DFT (r2SCAN) predicts that perovskite ScGdO3 has a largest atomic moment of 6.85 μB, a magnetisation of 0.00 T and a lead of parallel spins over the best other order of -2 meV per magnetic atom.
G0W0 with spin-orbit coupling predicts that AgNO3 (space group Pbca) has a theoretical band gap of 4.52 eV.
hybrid DFT (HSE06) gives La2Se3 (space group R-3c) a theoretical least direct gap of 3.21 eV, a theoretical band gap with spin-orbit coupling of 3.02 eV, a density of 5.10 g/cm³ and an energy above competing phases of 71 meV/atom. In the lab, La2Se3 (I-43d) shows a band gap of 2.3 eV and a density of 6.32 g/cm³.
DFT (r2SCAN) gives AuRhTa2 (space group P4/nmm, No. 129) a volume of 16.6 Å³ per atom.